[rev-vdW-DF2//r2SCAN+rVV10] InMe3 adsorbed on chlorinated monoclinic HfO2(-111), with 2.3 terminal Cl and 6.9 bridging Cl per nm², undissociated, 0.76 molecules/nm² (remark: not checked against measurements; at best metastable, as a reacted form is lower in r2SCAN+rVV10): electronic adsorption energy ΔE_ads, exothermic negative = -0.48 eV
[ωB97X-D3(BJ)] the gas-phase reaction MoO2Br2 + cyclo[NHSiH2NHSiH2] → MoO(cyclo[NSiH2NHSiH2])(OH)Br2, second reactant: a molecular model of a silazane ring of two Si; surface modeled: silicon nitride (remark: a structure keeps a stray imaginary mode): molar reaction entropy ΔrS at T = 298 K and p = 1 bar = -163.8 J/(mol K), reaction zero-point energy change ΔE_ZPE = 4.1 kJ/mol